At the r²SCAN+rVV10 level, the band of the skeletal bend at CH bonded to two C (mixed with the bend of CH bonded to two C; the higher in wavenumber of 2 such; one mode per cell) at the reacting site after the step RuCp2 → Ru(C5H5)* + C5H5* on Al(111) with no preadsorbed species (1.1 nm² surface cell) (remark: such values missed their lab check in r2SCAN+rVV10; the product may have lower forms) shows a harmonic wavenumber of 838 cm-1.